Calculated properties

Task: estimate the PBE0-D3(BJ) result for the gas-phase reaction HfCl4(NMe3) → HfCl4 + NMe3.
Answer: reactant Hf-N distance to the leaving group 2.473 angstrom, total Wiberg-Mayer bond order to the dissociating ligand 0.30, inverse compliance constant of the breaking bond 70 N/m, sum of Bader atomic charges over the leaving ligand in the reactant 0.07 e and electronic dissociation energy with fragments kept at their geometries in the reactant 154 kJ mol⁻¹

Task: estimate the optB88-vdW//rev-vdW-DF2 result for the decomposition of the PO adsorbate to O and P adatoms on iridium (211) (remark: not checked against measurements).
Answer: energy change of the surface reaction, each species adsorbed on its own -0.41 eV

Q: What does ωB97M-V//ωB97X-D3(BJ) give for gaseous GeH4 (name: germane)?
A: The cation relaxation energy (E_rearranged − E_neutral geometry) is -1.99 eV.

Q: What does r²SCAN+rVV10 give for initially bare amorphous HfO2, after adsorbing 7.5 HF per nm² (1.20 nm² cell) (remark: a rebuilt layer, which a real surface needn't reach; one patch of a glass that a learned potential made)?
A: The initial-state mean Bader charge of the surface oxygen atoms that go on to bond 1 added H is -1.31 e, the ⟨q_Bader⟩ after modification, surface O coordinated by 1 added H is -1.31 e, the d_bb(O–Hf), mean over intact back bonds, before modification, surface O bonded to 1 added H is 2.043 angstrom and the mean bond distance from surface O carrying 1 added H to its back-bonded Hf neighbours, intact bonds, after modification is 2.164 angstrom.

Task: estimate the harmonic transition-state theory on RPBE//rev-vdW-DF2 result for the reaction HCl* → Cl* + H* on Al-terminated θ-CuAl2(001) precovered with 9.6 Cl per nm² (A = 1.46 nm²) (remark: the surface itself rearranges; an adsorbed state may be short-lived; the layer has a lower arrangement that the search missed; may include a further rebuilding of the surface).
Answer: lg(k_rev/s⁻¹) at 300 °C, site-normalised, unit coverages 0.2

Q: What does transition-state theory on rev-vdW-DF2//r²SCAN+rVV10 give for the reaction C2H5S2* + H* → ethanedithiol at a full inhibitor layer of 1,2-ethanedithiol (bound by ethanedithiol + OH* → C2H5S2* + H2O; 2.7 per nm²) on a-Al2O3 with a surface OH coverage of 7.2 per nm² (supercell area of 1.11 nm²) (remark: r2SCAN+rVV10 missed its lab check on layers' densities and losses; one patch of a glass that a learned potential made; the reference surface relaxed to a lower form; the slab has a lower form)?
A: The Arrhenius E_a of the forward reaction at 250 °C is 0.15 eV, the log10 k_fwd (k_fwd in s⁻¹) at 250 °C is 11.8, the log10(k_−1/s⁻¹) for the reverse step at 250 °C is 9.8, the Arrhenius activation energy for desorption of the gaseous product at 250 °C is 0.92 eV and the log10 of the rate coefficient for desorption of the gaseous product in s⁻¹ at 250 °C is 8.6.

Q: What does r²SCAN ΔSCF on r²SCAN+rVV10 geometries give for a surface W atom (bonded to 10 W, and to O of the adsorbate; level with the adsorbate-free surface's top heavy atom; one of 2 alike) beside reacted CO2 (split into CO (on W) and O (on W)) on bare (110)-oriented tungsten surface (at a coverage of 0.88/nm²) (remark: its lab check passed, but had no case like this; other products may be lower)?
A: The E_B(W 4f7/2) (E_F = 0, calibrated to one experimental line) is 31.32 eV, the W 4f7/2 BE shift from the substrate signal is -0.07 eV, the W 4f7/2 BE shift from the substrate line (initial-state part only) is 0.07 eV and the final-state relaxation term in BE(W 4f7/2) − BE(substrate W 4f7/2) is -0.14 eV.

Task: estimate the DD-RSH-CAM result for Ta on Ga's site in beta-Ga2O3 (C2/m) (on the 4i site with 6 O neighbours at a mean 2.00 Å) (remark: a lower state may be missing; a further charge may be stable).
Answer: max. stable charge state q 2 e and q_min (lowest stable charge state) 0.00 e

Q: What does ωB97X-D3(BJ) give for the gas-phase reaction HfCp2Cl2 + cyclo[NHSiH2NHSiH2] → Hf(NHSiH2NHSiH2(cyclo[CHCHCHCHCH]))CpCl2 (second reactant: a molecular model of a silazane ring of two Si; surface modeled: silicon nitride) (remark: the new group bends back onto the metal, which a surface may not allow)?
A: The net atomic charge of Hf in the product from Hirshfeld population analysis is 0.58 e and the Hirshfeld atomic charge of the silicon at the reaction centre in the product is 0.37 e.

Q: What does r2SCAN meta-GGA give for Cu on Ta's site in Ta2C (P-3m1)?
A: The Cu site moment, m(Cu) is 0.0 μB, the relaxation volume is -2.7 Å³, the nearest Cu–C separation is 2.32 angstrom and the nearest Cu–Ta separation is 2.91 angstrom.

Task: estimate the ωB97M-V/SMD//B3LYP-D4 result for Si(CH3)3–NHSiH3 in an aqueous environment (dash indicates the target bond, before onset of attack).
Answer: Wiberg bond index of the Si–N bond to the leaving group 0.78, intrinsic atomic orbital (IAO) charge on the Si center 1.53 e, IAO charge on the leaving N -1.18 e, orbital energy of the HOMO -9.234 eV and lowest unoccupied molecular orbital (LUMO) energy (state may be diffuse) 1.017 eV

Q: What does DD-PBE0 on HSE06 geometries give for a N interstitial in wurtzite zinc oxide (charge +1, spin 1, about Cs symmetry, nucleus: O with 1 N at 1.25 Å and 2 Zn at 2.11 to 2.13 Å, 1.25 Å from the atom with the most spin)?
A: The isotropic hyperfine interaction with the oxygen-17 nucleus is -25.7 MHz, the electron–nuclear dipolar coupling constant T for ¹⁷O (A∥ = A_iso + 2T) is 26.8 MHz, the oxygen-17 quadrupole coupling constant (QCC) is -6.89 MHz and the net unpaired spin inside the atomic Voronoi polyhedron is 0.574 electrons.